{"compound": "bare W(110) vs. a-SiO2 (4.1 OH/nm²)", "system": "initial uptake of AlCl3 after the inhibitor aniline (100 Pa; a full layer wherever it stays), precursor pressure at the surface 10 Pa", "method": "transition-state theory on r2SCAN+rVV10 (no better than guessing on published processes)", "remark": "this method missed its lab check on sticking probabilities; first steps on ideal surfaces, not a film's selectivity; one patch of a glass that a learned potential made; the reference surface relaxed to a lower form; the slab has a lower form; this approach missed its lab check on selectivity; uptake on SiO2 may be too high; uptake on W(110) may be too high", "log10 of the uptake rate on W(110) over that on SiO2 (150 °C)": 0.0, "log10 of the uptake rate on W(110) over that on SiO2 (250 °C)": 0.0, "log10 of the uptake rate on W(110) over that on SiO2 (350 °C)": 0.0}